{"compound": "low-density non-crystalline InGaZnO4 (mass density 5.53 g/cm³)", "system": "O atom (bonded to 1 In, 2 Ga and 1 Zn at 1.86 to 2.29 Å), pristine, quenched model 4", "method": "r2SCAN meta-GGA", "remark": "such values missed their lab check; a learned potential made the glass", "¹⁷O quadrupole coupling C_Q (eQV_zz/h) [MHz]": -1.70, "electric field gradient asymmetry parameter": 0.53}